r²SCAN gives ZrPdSi in Pnma (at a pressure of 2 GPa) a distance from Si to its farthest first-shell neighbor of 2.824 Å and a dilatation ΔV/V of -1.139 %. HSE gives TiAgAl in P6_3/mmc (remark: without LO-TO splitting) an ω_max(Γ) of 309 cm-1. r²SCAN gives TiRuO3 in R-3m a D(E) averaged from about 0.2 eV below to about 0.2 eV above EF of 0.583 states/eV per atom and a highest spin moment of any atom of 0.000 μB. r²SCAN predicts that SnCd3Se4 in I4/mmm (-3% equibiaxial strain in (001)) (remark: doubtful) has an energy relative to the unstrained structure of 19.62 meV per atom. PBEsol+DMFT predicts that Hf4Mn2Fe3Co3 in P-1 has a maximum long-time d-shell magnetic moment in the paramagnetic phase of 1.225 μB, a max. instantaneous d moment of 2.325 μB and a ratio of the quasiparticle effective mass to the band mass of 1.853. EAM (force field) predicts that NiPtAl12 in P-1 has a cell volume per atom of 16 Å^3/atom. SOGGA predicts that TiCo3CuAl in Amm2 has a cell volume per atom of 12 Å^3/atom. LDA gives In5GaN4Sb2 in Pmm2 a D(E) averaged from about 0.4 eV below to about 0.4 eV above EF of 0.162 states/eV per atom. GGA-PBEsol predicts that CsBi2NbSe6 in C2/m has a density of 5.721 g cm⁻³, a mean NN distance of 2.700 Å, an a-axis length of 21.17 Å, a b-axis lattice constant of 7.375 Å, a c lattice constant of 9.075 Å and a conventional unit cell angle β of 113.7 °. HSE gives YPd2Al in P6_3/mmc (+2% equibiaxial strain in (0001)) a calculated energy band gap of 0.0 eV. PET-MAD-S 1.6+D3(BJ) (machine-learned potential) gives CaCdOS in P6_3mc (under uniaxial strain of +0.5% in the [0001] direction) a cell volume per atom of 19 Å^3/atom. r²SCAN gives FeMnNi3 in Cmcm (at a pressure of 10 GPa) a cell volume per atom of 11 Å^3/atom. HSE predicts that SrMgAg2In2 in P-3m1 (remark: without LO-TO splitting) has an ω_max(Γ) of 178 cm-1. PET-OMAD-S+D3(BJ) (machine-learned potential) gives C38H40Cl6N6O2S2 in P-1 a frequency of the lowest Γ-point optical mode (negative values denote imaginary frequencies) of 33.09 cm-1. LDA gives Sb4GaAs5 in I-4 (remark: doubtful: it includes the strain energy of another functional's geometry) a formation energy from the elements of 0.2 eV per atom. N12 predicts that C12H12Cl4CuN2 in P-1 has a calculated energy band gap of 0.5 eV. r2SCAN+D3(BJ) predicts that MgAl2SnO6 in P-3m1 has a formation energy from the elements of -2.7 eV per atom. LDA gives Pd4Au5 in C2/m a cell volume per atom of 16 Å^3/atom. r2SCAN+D3(BJ) predicts that C5H5BO4 in P2_1/c (+1.2% equibiaxial strain in (001)) has a hole conductivity effective mass (directional harmonic mean) of 2.469 m_0. HSE gives Mn2AuCuN in P4/mmm a calculated energy band gap of 0.0 eV. vdW-DF gives N3Cl in Cmc2_1 a me* of 1.91 m_0. MS-PBEl predicts that TiV2Ga3 in Cmmm has a cell volume per atom of 14 Å^3/atom. rMGGAC gives RbBrCl2 in R-3m (-1% equibiaxial strain in (0001)) a calculated lowest direct band-gap energy E_dir of 3.410 eV. BEEF-vdW predicts that W2VSnS8 in Imm2 has a magnetization M of 0.1 μ_B/atom. r2SCAN+D3(BJ) predicts that Bi3InSe6 in R3m has a cell volume per atom of 28 Å^3/atom. PET-OMat-S (machine-learned potential) gives MoAgCl6 in R-3 a bulk modulus B of 14 GPa. N12 predicts that MgSn3Se3Te in Pmm2 has a cell volume per atom of 27 Å^3/atom. GGA-PBEsol predicts that LiAgMoO4 in I-4 has an a-axis length of 5.025 Å, a c lattice constant of 8.532 Å, a density of 4.236 g cm⁻³ and a mean NN distance of 1.876 Å. HSE gives Y5O7 in C2/m (under uniaxial strain of +3% in the [010] direction) a cell volume per atom of 14 Å^3/atom. TPSS gives RuO2 in P4_2/mnm ([100], [001] shear strain component = +2.25%) a R(589 nm) of 46.97 %, a n(589 nm) of 0.600, an optical extinction coefficient at a wavelength of 589 nm of 1.402, a n(193 nm) of 2.228 and an optical extinction coefficient at a wavelength of 193 nm of 1.244. N12 gives HgMnSSe in Cm a magnetization M of 1.2 μ_B/atom. TASK gives In2GaP2As in Immm (at a pressure of 20 GPa) (remark: doubtful) an optical extinction coefficient at a wavelength of 589 nm of 0.705.